Calculated properties

* CuGeO2 (Cm, monoclinic): rev-vdW-DF2 theoretical density 5.955 g/cm³, mean distance to the closest neighbouring atom 1.942 Å, a-axis lattice constant 4.999 Å, lattice constant b 4.229 Å, unit cell dimension c 9.206 Å, lattice parameter β (conventional cell) 105.5 deg
* Al3B5N8 (Cm, monoclinic): DFT-LDA V/N 11 Å3/atom
* Hf3SiGe2O12 (P2, monoclinic): MACE-MPA-0 (machine-learned potential) formation enthalpy -2.8 eV atom⁻¹
* Mo2Co (Fm-3m): r2SCAN meta-GGA density of electronic states g(E) within roughly 0.2 eV on either side of the Fermi level 1.225 states/eV per atom
* rock-salt ErSb (Fm-3m), -1% biaxial strain in the (111) plane: SevenNet-l3i5 (machine-learned potential) energy relative to the unstrained structure 1.296 meV atom⁻¹, mean in-plane stress σ_∥ (positive = tensile) -0.711 GPa
* Cd3ZnS2Se2 (Pm, monoclinic), +1.5% uniaxial strain along [010], other dimensions held: HSE06@PBE calculated smallest direct gap 1.439 eV
* BaSrRu2O6 (Imm2), +0.8% biaxial strain in the (001) plane: GGA-PBE distance from Ru to its farthest first-shell neighbor 2.038 Å, ε_⊥ (normal to the (001) plane) -0.665 %
* Ge2SbAsTe5 (P3m1), +1% biaxial strain in the (0001) plane, other dimensions held: rev-vdW-DF2 calculated smallest direct gap 0.353 eV